amorphous InGaZnO4 cooled from the melt at 270 K/ps, O atom (bonded to 1 In, 1 Ga and 1 Zn; to 1 In, 2 Ga and 1 Zn without the defect; 1.43 Å from the defect) at an O vacancy (charge +2; the missing O was bonded to 1 In and 2 Ga; nearest metals Ga at 2.1 Å, In at 2.2 Å, Ga at 2.4 Å, Zn at 3.0 Å and Ga at 3.0 Å) / HSE06 on r2SCAN geometries (remark: such values missed their lab check; a learned potential made the glass; includes a lasting rearrangement of the glass) / nuclear quadrupole coupling constant C_Q of ¹⁷O: 4.87 MHz